Simulation summary

Crystal & Symmetry & System & Functional & Remark & ⁹³Nb isotropic hyperfine coupling constant [MHz] & Axial part (A∥ − A$_{iso}$)/2 of the niobium-93 hyperfine tensor [MHz] \\
\hline
monoclinic HfO2 & P21/c & Lu on Hf's site next to Nb on Hf's site, charge +1, spin 1/2, about C1 symmetry, nucleus: Nb with 7 O at 1.89 to 2.25 Å, part of the defect, 3.7 Å from the atom with the most spin & DD-PBE0 on HSE06 geometries & transition-metal guests' couplings missed their lab check & -2.03 & 0.35 \\